Sn4Te3S3Se2, 2D slab | PBE (remark: doubtful: it includes the strain energy of another functional's geometry) | heat of formation -0.16 eV/atom
InAlAsSb [R3m] | PBE | density of states N(E) averaged over approximately E_F ± 0.4 eV 0.059 states/eV per atom
Si3C [R3m] | MACE-MPA-0 (machine-learned potential) | heat of formation 0.24 eV/atom
polar orthorhombic zirconium oxide, (100) surface, 5.2 Å thick film | PBE | ionization potential 7.30 eV
indium scandium oxide (InScO3) [C2/m], (100) surface, 17.2 Å thick film | PBEsol | γ_surf 0.99 J/m²
niobium molybdenum selenide (NbMoSe4) [P-6m2], neutral missing Se atom (next to 3 Nb), vs. pure elements, 24 atoms/cell | SevenNet-l3i5 (machine-learned potential) (remark: doubtful: it includes the strain energy of another functional's geometry) | formation energy 1.76 eV
germanium phosphide, As replacing Ge (site 3 of 3) in a sheet, substitution level 1/18 | PBEsol | net spin magnetic moment per cell 0.998 μB | largest local magnetic moment (spin contribution) 0.065 μB
B1 hafnium monocarbide | PBE | volume 12.6 Å³ per atom
SiGe5C2 [P-42m] | PET-OMat-S (machine-learned potential) | shear modulus (VRH average) 58.89 GPa | isotropic Young's modulus in the Voigt–Reuss–Hill (VRH) scheme 147.1 GPa | formation energy referenced to the P-43m phases of Si3Ge5 and Ge5C3 105.6 meV per atom | VRH Poisson's ratio 0.249 | estimated Vickers hardness (empirical correlation) 8.892 GPa | longitudinal wave speed c_L in a polycrystal 5.911 km s⁻¹
Ta3VO10 [Pm] | RPBE | calculated width of the largest electronic gap close to E_F 1.514 eV | calculated HOMO-LUMO gap 1.514 eV
B4N3P [Cm], (010) surface, 6.8 Å thick film | MS2 | ionization potential 5.76 eV
TaMoS2Se2 [P3m1] | PBE+D3(BJ) | lattice parameter along the a axis 3.289 Å | c 12.31 Å